First-principles data

SevenNet-l3i5 (machine-learned potential) predicts that cubic ScGe2TaO6 (space group Fm-3m, no. 225) (at 16 GPa) has a mean atomic volume of 12.0 Å3/atom.
GFN1-xTB (tight binding) gives trigonal V5HfCN5 (space group P3m1, no. 156) (remark: without LO-TO splitting) a maximum zone-center phonon frequency (no LO-TO splitting) of 563 cm⁻¹.
GGA-PBE predicts that trigonal WMo3S3Se5 (space group P3m1, no. 156) has a calculated bandgap energy of 0.30 eV.
rev-vdW-DF2 predicts that NbWS3Se (space group P3m1) (-1.2% biaxial strain in the (0001) plane) (remark: doubtful: the average over energy may be far from the value at the Fermi level itself, and can even change the other way) has an electronic density of states near the Fermi level (within about 0.2 eV) of 0.445 states/eV per atom.
GGA-PBE predicts that HfSiC2 (space group P3m1) (-1% biaxial strain in the (11-20) plane) has a conduction-band effective mass of 0.55 m0.
TPSS predicts that hexagonal HfNbN2 (space group P-6m2, no. 187) (+1.5% biaxial (0001) strain at constant perpendicular cell length) has an electronic density of states near the Fermi level (within about 0.2 eV) of 0.385 states/eV per atom and a Fermi-surface average of v_F of 4.320 10⁵ m/s.
GGA-PBE predicts that LiAlO2 (space group Cmmm) (remark: without LO-TO splitting) has a maximum zone-center phonon frequency (no LO-TO splitting) of 733 cm⁻¹.
GGA-PBEsol predicts that orthorhombic Ag3Cd (space group Pnnm, no. 58) ((100)-plane biaxial strain: -1%) has an electronic density of states near the Fermi level (within about 0.2 eV) of 0.266 states/eV per atom, an energy relative to the unstrained structure of 1.839 meV atom⁻¹ and a mean in-plane stress σ_∥ (positive = tensile) of -1.552 GPa.
PET-OMat-S (machine-learned potential) predicts that rhombohedral AlGaNAs (space group R3m, no. 160) has a formation energy per atom of -0.31 eV atom⁻¹.
r²SCAN predicts that olivine MgMnSiO4 has a magnetic moment of 0.00 μB/atom.
GGA-PBEsol gives tetragonal CsKHCl (space group P4mm, no. 99) a conduction-band effective mass of 0.84 m0.
rSCAN gives a 2D sheet of ordered Sn0.5Ge0.5O2 (uniaxial ε = +1.6% along the shortest lattice translation) a CBM depth below vacuum of 5.46 eV.
GLLB-SC gives ZrCoBi (space group F-43m) (+3% biaxial strain in the (110) plane) a harmonic average of the effective mass of holes over crystal directions of 0.353 m0.
RPBE predicts that rhombohedral KLiNb2O6 (space group R3m, no. 160) (R3m site ordering, fraction of unlike pairs = 70%) (remark: doubtful: it includes the strain energy of another functional's geometry) has a formation energy per atom of -2.23 eV atom⁻¹.
r²SCAN gives orthorhombic MnFe2Ni3 (space group Pmmm, no. 47) an electronic density of states near the Fermi level (within about 0.2 eV) of 0.596 states/eV per atom, a spin polarization around the Fermi energy of -46.86 % and a largest single-site spin moment (m_max) of 3.299 μB.
SCAN gives monoclinic FeCo4 (space group C2/m, no. 12) (+3% [100] uniaxial strain) a magnetic moment of 1.95 μB/atom. Experimentally, unstrained Fe0.2Co0.8 (alloy) has a saturation moment per atom of 1.95 μB.
DFT-LDA gives cubic La2NiMnS6 (space group Fm-3m, no. 225) a calculated bandgap energy of 0.00 eV.
SCAN gives a 2D sheet of InSb3Te6 a calculated minimum direct band gap of 0.774 eV.
GGA-PBE gives NbPt3S6Se2 (space group P2/m) a calculated bandgap energy of 0.00 eV.
SevenNet-0 (machine-learned potential) gives 4H-SiC (space group P63mc) a Hill-averaged shear modulus G_H of 122.5 GPa, an E_Hill of 306.9 GPa, an energy difference ΔE with respect to the P3m1 phase of 0.06 meV atom⁻¹, a ν (Hill average) of 0.253, a theoretical Vickers hardness (H_v, empirical model) of 18.49 GPa and a polycrystalline longitudinal sound velocity of 10.81 km s⁻¹. Experimentally, it has a Young's modulus of 405 GPa (4-layer polytype, ceramic, mixed 4H/6H, powder with 3.36 wt% O, 3.15 g/cm3), a Poisson's ratio of 0.14 (4H), a Knoop hardness of 24.26 GPa (4-layer polytype, ceramic, 300 g load, mixed 4H/6H, powder with 0.6 wt% O) and a longitudinal speed of sound of 13.5 km/s (4H). Experimentally, SiC (α, P63mc) has a shear modulus of 177 GPa (ceramic, sintered).
SevenNet-l3i5 (machine-learned potential) predicts that Ba2ZrMoO6 (space group Fm-3m) (-3.6% uniaxial strain along [111]) has a mean atomic volume of 14.6 Å3/atom.
r²SCAN gives kyanite (Al2SiO5) (at 1.5 GPa) a longest Si–neighbour distance in the first coordination sphere of 1.646 Å and a relative change in volume ΔV/V_0 of -0.763 %.
DFT-LDA gives cubic Sr2TiLaO6 (space group Fm-3m, no. 225) a calculated bandgap energy of 0.00 eV.
GGA-PBE gives rhombohedral perovskite BiAlO3 a lowest Γ-point phonon frequency excluding acoustic modes (imaginary reported as negative) of 77.05 cm⁻¹.